1. otherwise chlorine-saturated 2×1 silicon (001) surface, band of the Se-H stretch of SeH bonded to Si (one mode per cell) at the reacting site after the step H2Se(g) → SeH* + H* (at the two atoms of one dimer (bare Si and bare Si)), supercell cross-section 2.4 nm²: PBEsol (remark: the product may have lower forms) harmonic wavenumber 2265 1/cm
2. α-cristobalite SiO2(101) with 4.9 single silanols per nm², gain peak (mostly the O-H stretch of hydrogen-bonded OH bonded to Mo) in the infrared difference spectrum (after less before, reacting groups only, field normal to the surface, 20 cm-1 line width) of the step O-MoCl4* + H2O → O-MoCl3(OH)* + HCl (earlier: MoCl5 binds at O-H and loses Cl as HCl), 1.6 nm² cell: r2SCAN+rVV10 (remark: such values missed their lab check in r2SCAN+rVV10; the product may have lower forms) harmonic wavenumber 3055 1/cm
3. hydroxylated m-HfO<sub>2</sub>(001) with 7.6 bridging OH/nm², band of the bend of OH bonded to two Hf (the 2nd highest in wavenumber of 3 such; one mode per cell) at the reacting site after the step O-H* + SiMe3(NMe2) → O-SiMe3* + HNMe2, supercell cross-section 1.1 nm²: PBEsol (remark: such values missed their lab check in r2SCAN+rVV10; the product may have lower forms) harmonic wavenumber 1135 1/cm
4. β-Si3N4(0001) with 6.0 NH2 and 6.0 NH per nm², band of the antisymmetric N-H stretch of hydrogen-bonded NH2 bonded to Si (the lower in wavenumber of 2 such; 3 modes per cell) at the reacting site after the step N-MoF5* + NH3 → N-MoF4(NH2)* + HF (earlier: MoF6 binds at N-H and loses F as HF; one surface proton had also moved), 1.5 nm² cell: PBEsol (remark: such values missed their lab check in r2SCAN+rVV10; the product may have lower forms) intensity-weighted mean harmonic frequency 3455 1/cm
5. hydroxylated α-Al2O3(0001), with 15.3 bridging OH per nm², band of the bend of OH bonded to two Al and Hf (the lower in wavenumber of 2 such; one mode per cell) at the reacting site after the step O-H* + HfI4 → O-HfI3* + HI, 1.4 nm² cell: PBEsol (remark: such values missed their lab check in r2SCAN+rVV10; the product may have lower forms) harmonic wavenumber 1061 1/cm
6. gaseous CrI3⁻, quintet, anion of: chromium triiodide: ωB97X-D3(BJ) harmonic frequency 1 of 6 (lowest to highest) 30 1/cm, harmonic frequency 2 of 6 (lowest to highest) 42 1/cm, harmonic frequency 3 of 6 (lowest to highest) 80 1/cm, harmonic frequency 4 of 6 (lowest to highest) 134 1/cm, harmonic frequency 5 of 6 (lowest to highest) 266 1/cm, harmonic frequency 6 of 6 (lowest to highest) 289 1/cm
7. 2H-tungsten diselenide, N<sub>Se</sub>–Ta<sub>W</sub> center, 2H polytype, at the measured lattice, charge -1, Cs symmetry, local vibrational mode: the 3rd highest of 4: PBEsol harmonic wavenumber 553 1/cm
8. 4H-silicon carbide, Mg<sub>Si</sub>–H<sub>i</sub> center, 4H polytype, charge -1, Cs symmetry, local vibrational mode: the highest of 3, mainly a stretch of C-H: RPBE at r2SCAN's lattice (remark: rough, as the stretch pulls hard on its neighbours) harmonic wavenumber 2957 1/cm